Calculated properties

According to r2SCAN+rVV10, Br2 Cl2 In2 Sn1 in C2/m, #12 has a valence-band hole effective mass at an angle of 10° to a of 0.52 m_0, a hole eff. mass (b direction) of 0.83 m_0 and a m* of holes at 10° from the normal to (001) of 1.9 m_0.